According to DFT (r2SCAN), a nickel interstitial in titanium diboride (P6/mmm) (remark: not checked against measurements; may not be converged with the cell's size) has a solution energy of Ni relative to bulk Ni of 7.05 eV.

According to DFT-PBEsol, the Σ5 (310)[001] symmetric tilt grain boundary in bcc Nb (remark: the same calculation in r2SCAN missed its lab check) has a γGB of 1.245 J/m².

At the rev-vdW-DF2 level, O substituting for one Rh atom in the first layer of the Rh(111) surface (O does not stay on-site when relaxed) (remark: this method missed its lab check on pure metals) shows an energy to replace one rhodium atom with oxygen, using gaseous H2O minus H2 as the source and solid rhodium as the sink of 1.66 eV and a segregation energy relative to the equivalent site 4.3 Å below the surface (negative if this site is favored) of -2.02 eV.

According to HSE06 on r²SCAN geometries, an O atom (bonded to 2 Ga and 1 Zn; 2.69 Å from the defect) at an O vacancy holding two H (charge +2; as one H on metal and a hydroxyl; the missing O was bonded to 2 In and 2 Zn; nearest metals Zn at 1.8 Å, In at 2.1 Å, In at 2.4 Å, Zn at 3.0 Å and Ga at 3.4 Å) in amorphous In-Ga-Zn oxide (In:Ga:Zn = 1:1:2) (remark: such values missed their lab check; a learned potential made the glass) has a ¹⁷O quadrupolar coupling constant C_Q of 4.11 MHz.

At the ωB97M-V//ωB97X-D3(BJ) level, gaseous AsFBr2 (name: dibromofluoroarsine) (remark: not checked against measurements) shows a first adiabatic ionization energy of 10.29 eV, a VEA of 0.30 eV, an adiabatic EA of 1.84 eV and a vertical detachment energy of the anion of 3.91 eV.

According to transition-state theory on r²SCAN+rVV10, tetrakis(dimethylamido)hafnium adsorbed on a full inhibitor layer of butanal (bound by butanal → C4H8O*; 0.9 per nm²) on a-Si3N4 with 4.3 NH2/nm² and 4.3 NH/nm² (1.16 nm² periodic slab, gas held at 10 Pa) (remark: not checked against measurements; one patch of a glass that a learned potential made; the slab has a lower form; with estimated vibrations) has a log10 of the fractional coverage of physisorbed or chemisorbed intact molecules in equilibrium with the gas at 250 °C, not counting reactions of -9.4.

At the PBEsol ΔSCF on r²SCAN+rVV10 geometries level, an O atom (in C5H3F6O2; bonded to H and C; donating an H bond to O) of reacted hexafluoroacetylacetone (enol) (turned into C5H3F6O2 (with H from the slab, on Si)) on Si(100)-(2×1), with one H on each dimer atom (coverage 0.85 per nm²) (remark: not checked against measurements; other products may be lower) shows a core-level O 1s binding-energy shift (relative to O bonded to H and C in gaseous Hhfac) of -2.34 eV.

At the r²SCAN+rVV10//rev-vdW-DF2 level, the elementary step HCOOH* → COOH* + H* on Br-covered Mo(110) with 5.3 preadsorbed Br atoms per nm² (surface cell area 1.12 nm²) (remark: not checked against measurements; the layer rearranges into a higher form than its reference, and a lower one may exist) shows a ΔE_rxn (species adsorbed separately) of -0.68 eV.